We ran HSE06 on niobium trialuminide (space group P4/mmm, No. 123) and found that its mean density of states in a window of roughly ±0.2 eV centred on EF is 0.329 states/eV per atom and its ⟨vF⟩ is 7.220 10⁵ m/s.
We ran r²SCAN on SnTi3C2Ge2 (space group Pmm2) (remark: doubtful: it relaxed to a cell whose proportions differ from the given one's by over 8%) and found that its mean density of states in a window of roughly ±0.2 eV centred on EF is 0.573 states/eV per atom.
When AuPt2Ti3 (space group P4/mmm, No. 123) (same cell size and shape as Sc3Pt2Au) is calculated with PBEsol+SOC, the mean density of states in a window of roughly ±0.2 eV centred on EF is 1.477 states/eV per atom, the max. atomic spin moment ms is 0.655 μ_B and the largest magnitude of the atomic orbital moment μL is 0.029 μ_B.
We ran r2SCAN+D3(BJ)-ATM on YTiHfIr2 (space group I-4m2) and found that its mean density of states in a window of roughly ±0.2 eV centred on EF is 0.867 states/eV per atom.
When Zn5Ta (space group P-62m, No. 189) (same cell size and shape as TaAu5) is calculated with r2SCAN+SOC, the mean density of states in a window of roughly ±0.2 eV centred on EF is 0.786 states/eV per atom.
We ran PBEsol on Ni5Fe (space group P-62m, No. 189) and found that its mean density of states in a window of roughly ±0.2 eV centred on EF is 1.052 states/eV per atom, its spin polarization ratio near the Fermi energy is -68.92 %, its G_VRH is 95.34 GPa, its Young's modulus E in the Hill approximation is 250.7 GPa, its C11 is 367.5 GPa and its C12 is 173.8 GPa.
We ran r²SCAN on Ni2PdPtSi2 (space group P4mm, No. 99) and found that its mean density of states in a window of roughly ±0.2 eV centred on EF is 0.142 states/eV per atom, its intraband plasma frequency ωp (isotropic average) is 3.659 eV, its in-plane Drude plasma frequency is 3.832 eV, its intraband plasma frequency ωp (E ∥ c) is 3.283 eV, its direction-averaged resistivity scaling figure of merit (ρ0λ) is 27.74 10⁻¹⁶ Ω m² and its (ρλ)_ab is 25.16 10⁻¹⁶ Ω m².
We ran rev-vdW-DF2 on FeNi3Al4 (space group P4/mmm) (-2.4% biaxial strain in the (100) plane) and found that its mean density of states in a window of roughly ±0.2 eV centred on EF is 0.638 states/eV per atom, its energy relative to the unstrained structure is 9.397 meV/atom and its average of the two in-plane principal stresses (tension taken as positive) is -4.963 GPa.
When RuHf3 (space group Immm, No. 71) is calculated with HSE06, the mean density of states in a window of roughly ±0.2 eV centred on EF is 0.602 states/eV per atom and the ⟨vF⟩ is 3.744 10⁵ m/s.
We ran r2SCAN+rVV10 on GaZnIrSr (space group R3m, No. 160) and found that its mean density of states in a window of roughly ±0.2 eV centred on EF is 0.525 states/eV per atom and its ⟨vF⟩ is 4.608 10⁵ m/s.
We ran LAK on Ag2HgPbS2TeSe (space group P1) and found that its mean density of states in a window of roughly ±0.2 eV centred on EF is 0.128 states/eV per atom.
We ran LDA on NiV2Si2 (space group P4/mbm, No. 127) and found that its mean density of states in a window of roughly ±0.2 eV centred on EF is 0.827 states/eV per atom.
We ran HSE12s on VZr2Ti (space group F-43m, No. 216) (same cell size and shape as TiNb2V) and found that its mean density of states in a window of roughly ±0.2 eV centred on EF is 1.346 states/eV per atom and its ⟨vF⟩ is 3.519 10⁵ m/s.
We ran r2SCAN-L on ordered Ir3Si0.5Ge0.5 (space group I-42m, No. 121) (+0.75% uniaxial deformation along [001]) and found that its mean density of states in a window of roughly ±0.2 eV centred on EF is 0.602 states/eV per atom, its energy relative to the unstrained structure is 0.687 meV/atom and its uniaxial stress (tension positive) is 2.401 GPa.
When InTi3Si2 (space group P4/mmm, No. 123) (same cell size and shape as Ti3InAl2) is calculated with HISS, the mean density of states in a window of roughly ±0.2 eV centred on EF is 0.360 states/eV per atom.
We ran r²SCAN on AuGePSe (space group R3m, No. 160) and found that its mean density of states in a window of roughly ±0.2 eV centred on EF is 0.144 states/eV per atom and its ⟨vF⟩ is 4.258 10⁵ m/s.